Simulation summary

Cu(100)(c(2×2))-Cl with Cl at θ = 0.5 in hollow sites of fourfold coordination, RuO4 adsorbed, 1.01 nm² of surface per supercell by r2SCAN+rVV10 -> d(Ru_ads–Cl_surf), shortest 3.51 angstrom, total Bader charge of the adsorbed molecule -0.14 e